orthorhombic PdV2 (#69) by r²SCAN -> net magnetization 0.00 μB per atom
orthorhombic IrPS (#31) by LAK -> calculated electronic band gap from the Lebeda–Aschebrock–Kümmel (LAK) meta-GGA 1.84 eV
rhombohedral Ba2Pt (#166) by isotropic Eliashberg theory in PBEsol -> isotropic Eliashberg Tc 0.0 K
K2Pb2Nb4O13 (Amm2) by r²SCAN -> volumetric mass density 5.86 g cm⁻³, signed distance to the hull of all other phases (positive above) 26 meV per atom, cohesion energy 5.88 eV/atom
Ni2In-type H2Sr by strained cells' stresses (r2SCAN+rVV10) -> longitudinal modulus used as AMSET input 81 GPa
rhombohedral BaO2Sr (#166) by r²SCAN -> me* 0.66 m_0
orthorhombic P2RbSe6Tl (#44) by r2SCAN+rVV10 -> volumetric mass density 4.78 g cm⁻³, signed distance to the hull of all other phases (positive above) 8 meV per atom, cohesion energy 3.09 eV/atom
hexagonal LiMgPt2 (#187) by PBEsol -> phonon-limited resistivity along the most conductive direction at 300 K 5.22 μΩ cm, ratio of the resistivity along the least conductive direction to that along the most conductive 1.39, phonon contribution to the electrical resistivity at 77 K (Ziman formula) 1.05 μΩ cm, temperature coefficient of resistivity (TCR) due to electron-phonon scattering at 300 K 0.36 % per K, electron mean free time in the Drude model at 300 K 17.6 fs, plasma frequency (PBEsol) 6.95 eV